DFT results

Formula  Symmetry  Method  Remark  Highest zone-center phonon frequency [cm-1]
In4 O8 Si1  C2/m, #12  MACE-MPA-0 (machine-learned potential)  without LO-TO splitting  847
Al2 As5 Ga6 Sb3  R3m, #160  PET-OMAD-S (machine-learned potential)  without LO-TO splitting  356